[r2SCAN+rVV10] H/Ge(100)-(2×1) at one H per dimer atom, reaction Si2H6 → SiH3* + SiH3*, 1.28 nm² surface unit cell: Si-Ge distance at the transition state (a bond that the reaction forms, shorter of two) = 2.70 Å, Si-Ge distance at the transition state (a bond that the reaction forms, longer of two) = 3.06 Å, Si-Si distance at the transition state (a bond that the reaction breaks) = 2.75 Å, lower bound on the transition state's imaginary frequency = 187 cm-1